The etch step (*Ge)GeHF2 + HF(g) + H2O(g) → *GeH + GeHF3(g) + H2O(g) (HF breaking the last Ge-Ge back bond, with H2O as the proton's relay) on H/Ge(111) at a coverage of one H on every top-layer Ge atom (1.25 nm² cell) was studied in HSE06-D3(BJ)//r2SCAN+rVV10 (remark: r2SCAN+rVV10 missed its lab check on barriers; a lower path may exist), where its activation barrier relative to the adsorbed reactants equals 1.88 eV, its transition state energy ETS referenced to the free reactants equals 1.04 eV and its backward activation energy Ea,b (adsorbed products as reference) equals 1.21 eV.

The reaction C2H2(g) → C2H2* (addition to dangling bonds; one C atom bonds to each site) at two top atoms that face each other across a trough (bare Si and bare Si) on H-covered Si(110) surface, apart from the reacting sites (1.25 nm² cell) was studied in rev-vdW-DF2//r2SCAN+rVV10 (remark: r2SCAN+rVV10 missed its lab check on barriers; its electronic state is in doubt), where its activation barrier relative to the adsorbed state equals 0.05 eV and its overall energy barrier (largest rise from any state to a later one) equals 0.05 eV.

Within HSE06-D3(BJ)//r2SCAN+rVV10, the reaction O-Cr(acac)2* + H2O → O-Cr(OH)(acac)* + Hacac (co-reactant's ligand exchange; following O-H* + Cr(acac)3 → O-Cr(acac)2* + Hacac; the grafted Cr is bonded to one O and one OH of the surface) on hydroxylated α-cristobalite SiO2(101) with 4.9 single silanols per nm² (1.63 nm² cell) (remark: r2SCAN+rVV10 missed its lab check on barriers; a lower path may exist; the saddle may be that of another motion) is found to have an activation barrier relative to the adsorbed state of 1.17 eV, a relative energy of the transition state (zero = separated reactants) of 0.34 eV and an energy barrier of the reverse surface reaction, from adsorbed products of 0.06 eV.

Within HSE06-D3(BJ)//r2SCAN+rVV10, the etch step (*N)SiF3 + CHF3(g) → *N(CHF2) + SiF4(g) (CHF3 breaking the last Si-N back bond; once the site has reacted with 2 HF) on β-Si3N4(0001) slab capped with 6.0 NH2/nm² and 6.0 NH/nm² (1.50 nm² cell) (remark: r2SCAN+rVV10 missed its lab check on barriers) is found to have an activation barrier relative to the adsorbed reactants of 3.68 eV, a transition state energy ETS referenced to the free reactants of 3.35 eV, a backward activation energy Ea,b (adsorbed products as reference) of 3.96 eV and an overall activation energy (maximum energy rise from any state to any later state, desorption included) of 3.68 eV.